We ran r²SCAN+rVV10 on the reaction Hf(OCH3)3* + F* + CH3OH(g) → Hf(OCH3)4* + HF(g) at a top Hf atom (originally bonded to already come out onto the surface, 6.3 Å from its site, and has 6 F) on fluorinated monoclinic HfO2(-111), with 18.3 F per nm² (in a rebuilt form of the surface, 1.31 nm² cell) (remark: not checked against measurements; includes a rearrangement of the surface; the surface has many rebuilt forms, and lower ones may exist; the surface is metastable, as it has a lower form) and found that its reaction energy of ligand uptake is 0.22 eV.
We ran rev-vdW-DF2//r²SCAN+rVV10 on the reaction Al(NMe2)* + F* + HNMe2(g) → Al(NMe2)2* + HF(g) at a top Al atom (originally bonded to 5 F) on α-AlF₃(011̄2) at its fivefold-coordinated site (surface unit cell of 1.92 nm²) (remark: not checked against measurements; a state may be metastable) and found that its reaction energy of ligand uptake is 1.53 eV.
We ran r²SCAN+rVV10 on the reaction Al(HCOO)2* + F* + HCOOH(g) → Al(HCOO)3* + HF(g) at a top Al atom (originally bonded to 3 O and 3 F) on fluorinated α-Al₂O₃(0001), θ(F) = 15.3 nm⁻² (surface unit cell of 1.37 nm²) (remark: not checked against measurements) and found that its reaction energy of ligand uptake is 0.18 eV.
When the reaction Mn(CO)* + CO(g) → Mn(CO)2* at a top Mn atom (originally bonded to 5 Cl) on (101̄4) facet of MnCl₂ (surface unit cell of 1.58 nm²) is calculated with ωB97M-V//r²SCAN+rVV10 (remark: not checked against measurements; a state may be metastable), the reaction energy of ligand uptake is 0.41 eV.
We ran r²SCAN+rVV10 on the reaction In(acac)* + F* + Sn(acac)2(g) → In(acac)2* + SnF(acac)(g) at a top In atom (originally bonded to 6 F) on (011̄2) facet of InF₃ (surface unit cell of 1.17 nm²) (remark: not checked against measurements; a state may be metastable; crowded by its periodic images) and found that its reaction energy of ligand uptake is -0.14 eV.
When the reaction Zr* + iPrOH(g) → Zr(OiPr)* + H* (on O) at a top Zr atom (originally bonded to 6 O) on bare monoclinic ZrO2(-111) (1.33 nm² cell) is calculated with rev-vdW-DF2//r²SCAN+rVV10 (remark: not checked against measurements), the reaction energy of ligand uptake is -1.62 eV.
When the reaction Y* + F* + Si(CH3)3(OCH3)(g) → Y(OCH3)* + SiF(CH3)3(g) at a top Y atom (originally bonded to 8 F) on (010) facet of YF₃ (surface unit cell of 1.66 nm²) is calculated with rev-vdW-DF2//r²SCAN+rVV10 (remark: not checked against measurements), the reaction energy of ligand uptake is -0.01 eV.
We ran rev-vdW-DF2//r²SCAN+rVV10 on the reaction Hf(CH3)3* + F* + CH4(g) → Hf(CH3)4* + HF(g) at a top Hf atom (originally bonded to 6 F) on a-HfF₄ (surface unit cell of 1.39 nm²) (remark: not checked against measurements; one site of one small amorphous model) and found that its reaction energy of ligand uptake is 3.10 eV.